First-principles data

Crystal; Space group; Case; Theory; Remark; Result
TaSi2C3; P3m1; -2.4% biaxial strain in the (0001) plane, other dimensions held; optB88-vdW; -; electronic density of states near the Fermi level (within about 0.4 eV) 0.215 states/eV per atom
AuCuIn2; P-3m1, trigonal; -; PET-OMat-S (machine-learned potential); -; "stiffness matrix element C44 25.84 GPa; Poisson's ratio from the Hill-averaged bulk and shear moduli 0.404"
Ga2Ge2Te5; P-3m1, trigonal; biaxial ε∥ = +2.4%, (0001) plane; rev-vdW-DF2; -; atomic volume 27.5 Å³/atom
ordered InP0.5As0.5; P3m1, trigonal; P3m1 atomic arrangement with 17% mixed pairs; PBE; doubtful: it includes the strain energy of another functional's geometry; ΔHf -0.21 eV per atom
KSb2; Fd-3m; -; PET-OMAD-S (machine-learned potential); -; "G_Hill 17.28 GPa; E_VRH 44.64 GPa; stiffness matrix element C11 53.58 GPa; stiffness matrix element C12 26.74 GPa; stiffness matrix element C44 20.47 GPa; Poisson's ratio from the Hill-averaged bulk and shear moduli 0.291"
GeSiO4; Cmmm; +2.4% uniaxial strain along [001]; LDA; -; calculated Eg 2.84 eV
B2NP; P-6m2; -; rev-vdW-DF2; without LO-TO splitting; highest phonon wavenumber at q = 0 (without LO–TO splitting) 1334 cm-1
Co2Fe5MnNiPt; Pm, monoclinic; -; optB86b-vdW; -; "electronic density of states near the Fermi level (within about 0.2 eV) 1.023 states/eV per atom; DOS spin polarization near EF -22.56 %; max. atomic spin moment ms 2.702 Bohr magnetons"